4H-SiC(0001) surface with each topmost Si atom terminated by one H atom, etch step (*C)3Si• + SF6(g) → (*C)3SiF + SF5(g) (the dangling bond taking F from SF6), 0.98 nm² cell
functional: HSE06-D3(BJ)//r2SCAN+rVV10
remark: not checked against measurements; on the hexagonally stacked one of this polytype's two terraces
binding energy of the reactant to the surface (negative if bound): -0.17 eV
net energy change from isolated reactants to isolated products: -2.25 eV
E(adsorbed products) − E(separated reactants): -2.51 eV
desorption energy E_des of the volatile product: 0.26 eV